Computed values

## monoclinic VMoNbS6 [Cm, No. 8], (001) biaxial strain, ε = +1%
DFT (LDA) results
electronic DOS in a window of about ±0.2 eV centered on the Fermi energy: 0.461 states/eV per atom
ΔE vs. the undeformed cell: 3.028 meV atom⁻¹
average in-plane stress (tensile positive): 2.503 GPa

## orthorhombic Pt2CuGa [Pmmm, No. 47]
DFT-PBEsol results
electronic DOS in a window of about ±0.2 eV centered on the Fermi energy: 0.256 states/eV per atom
average electron speed at the Fermi level: 8.482 10⁵ m/s
Hill-averaged shear modulus G_H: 65.33 GPa
E_Hill: 178.3 GPa
isotropically averaged Drude plasma energy: 6.514 eV
⟨ρλ⟩ (orientational average): 11.23 10⁻¹⁶ Ω m²

## trigonal Ti3NbAl2N2 [P3m1, No. 156]
HISS+SOC results
electronic DOS in a window of about ±0.2 eV centered on the Fermi energy: 0.322 states/eV per atom

## orthorhombic La3In2 [Immm, No. 71], (010) biaxial strain, ε = -2.4%
WC results
electronic DOS in a window of about ±0.2 eV centered on the Fermi energy: 0.930 states/eV per atom

## Ca2CoPt3 [R-3m]
DFT-PBEsol results
remark: not the ground state
electronic DOS in a window of about ±0.2 eV centered on the Fermi energy: 0.920 states/eV per atom
spin polarisation of the electronic states near the Fermi level: -23.09 %
Hill-averaged shear modulus G_H: 61.89 GPa
E_Hill: 160.1 GPa
C11: 230.7 GPa
C12: 79.32 GPa

## tetragonal La2IrAg [P4/mmm, No. 123]
rMS-RPBEl results
electronic DOS in a window of about ±0.2 eV centered on the Fermi energy: 0.710 states/eV per atom
average electron speed at the Fermi level: 5.769 10⁵ m/s

## hexagonal YNiSi [P63/mmc, No. 194]
MS-B86bl results
electronic DOS in a window of about ±0.2 eV centered on the Fermi energy: 0.865 states/eV per atom

## tetragonal Pb5GeSn4 [I-4m2, No. 119], at 4 gigapascals
r2SCAN+rVV10 results
electronic DOS in a window of about ±0.2 eV centered on the Fermi energy: 0.144 states/eV per atom

## trigonal MgYIr2Ge2 [P-3m1, No. 164]
HSE12s results
electronic DOS in a window of about ±0.2 eV centered on the Fermi energy: 0.338 states/eV per atom

## tetragonal TaAu2 [I4/mmm, No. 139]
DFT (LDA) results
electronic DOS in a window of about ±0.2 eV centered on the Fermi energy: 0.684 states/eV per atom
average electron speed at the Fermi level: 3.867 10⁵ m/s

## tetragonal SrGa3Si [I4mm, No. 107]
MS-PBEl results
remark: doubtful
electronic DOS in a window of about ±0.2 eV centered on the Fermi energy: 0.238 states/eV per atom

## Au5Ni [P4/mmm], on the lattice of Pt5Ni
hybrid DFT (HSE06) results
electronic DOS in a window of about ±0.2 eV centered on the Fermi energy: 0.294 states/eV per atom